Calculated properties

hydrogen-terminated germanium (111) with one Ge-H bond per top-layer atom, etch step (*Ge)SiH2F + HF(g) + H2O(g) → *GeH + H2O(g) + SiH2F2(g) (HF breaking the last Si-Ge back bond, with H2O as the proton's relay), 1.25 nm² cell / HSE06-D3(BJ)//r2SCAN+rVV10 with a ωB97M-V cluster correction (remark: not checked against measurements) / total binding energy of the two coadsorbed reactants relative to the free molecules and surface (negative if bound): -0.71 eV / net energy change from isolated reactants to isolated products: -1.14 eV / reaction energy from separated reactants to adsorbed products: -1.61 eV / total desorption energy of the two gaseous products: 0.47 eV
NH2/H-terminated AlN(10-10) (one NH2 per surface Al, one H per surface N), reaction N-AlCl2* + NH3 + NH3 → N-AlCl(NH2)* + NH3·HCl (co-reactant's ligand exchange; following N-H* + AlCl3 → N-AlCl2* + HCl; the grafted Al is bonded to one N and two NH2 of the surface), 0.93 nm² cell / rev-vdW-DF2//r2SCAN+rVV10 (remark: not checked against measurements) / coadsorption energy of both molecules in the pre-reaction state, negative when bound: -0.85 eV
β-Si3N4 (0001) slab with 6.0 surface NH2 and 6.0 surface NH per square nanometer, etch step (*N)SiF3 + HCl(g) + H2O(g) → *NH + H2O(g) + SiClF3(g) (HCl breaking the last Si-N back bond, with H2O as the proton's relay; once the site has reacted with 2 HF; the site also has a dative bond), 1.50 nm² cell / ωB97M-V//r2SCAN+rVV10 (remark: not checked against measurements; a proton is already shared or passed in the adsorbed state; the reference surface relaxed to a lower form) / total binding energy of the two co-adsorbed molecules before reaction (negative if bound): -1.49 eV
(10-10) α-quartz SiO2 bearing 7.6 vicinal OH groups per nm², etch step (*O)3Si(OH) + HF(g) + H2O(g) → (*O)2SiF(OH) + *OH + H2O(g) (HF breaking the Si-O back bond, with H2O as the proton's relay), 1.31 nm² cell / r2SCAN+rVV10 (remark: not checked against measurements) / total binding energy of the two coadsorbed reactants relative to the free molecules and surface (negative if bound): -1.47 eV / net energy change from isolated reactants to isolated products: 0.17 eV / ΔE on going from isolated reactants to isolated products at the preferred site among those tested: -0.46 eV / reaction energy from separated reactants to adsorbed products: -0.37 eV
Si2N2O (amorphous, surface groups per nm²: 1.7 NH2, 3.4 OH, 3.4 NH), etch step (*N)(*O)2Si(NH2) + HF(g) + H2O(g) → (*O)2SiF(NH2) + *NH + H2O(g) (HF breaking the Si-N back bond, with H2O as the proton's relay), at the Si that starts bonded to O at 1.63, O at 1.64, N at 1.71 and N at 1.72 Å, whose 1.72 Å bond breaks, 1.18 nm² cell / r2SCAN+rVV10 (remark: not checked against measurements; one patch of a glass that a learned potential made; one site of one small amorphous model; the surface is metastable, as it has a lower form) / total binding energy of the two coadsorbed reactants relative to the free molecules and surface (negative if bound): -1.72 eV
OH/Si(111) at 1 ML coverage (one OH on every topmost Si), etch step (*Si)3Si(OH) + HF(g) + H2O(g) → (*Si)3SiF + H2O(g) + H2O(g) (HF replacing OH, with H2O as the proton's relay), 1.15 nm² cell / rev-vdW-DF2//r2SCAN+rVV10 (remark: not checked against measurements) / total binding energy of the two coadsorbed reactants relative to the free molecules and surface (negative if bound): -1.71 eV / net energy change from isolated reactants to isolated products: -0.28 eV / reaction energy from separated reactants to adsorbed products: -1.44 eV / total desorption energy of the two gaseous products: 1.15 eV